| Formula | Case | Method | Remark | Result |
|---|---|---|---|---|
| (101)-oriented α-cristobalite SiO2 with a single-silanol surface concentration of 4.9 × 10¹⁴ cm⁻² | C atom (in C9H27N3Sn; bonded to H, 2 C and Sn) of reacted Sn(iPr)(NMe2)3 (turned into C9H27N3Sn (with H2 from the slab, on O)), coverage 0.61 per nm² | PBEsol ΔSCF on r2SCAN+rVV10 geometries | not checked against measurements; other products may be lower | core-level C 1s binding-energy shift (relative to C bonded to H, 2 C and Sn in gaseous Sn(iPr)(NMe2)3) 0.43 eV |
| Ru(0001), with a full layer of H in fcc hollows | C atom (in CH3O; bonded to 3 H and O) of reacted HCHO (turned into CH3O (with H from the slab, on Ru)), coverage 0.99 per nm² | RPBE ΔSCF on r2SCAN+rVV10 geometries | not checked against measurements; other products may be lower | C 1s XPS chemical shift vs. C bonded to 2 H and O in the free HCHO molecule, corrected by adding the work function of the surface without the adsorbate -3.65 eV |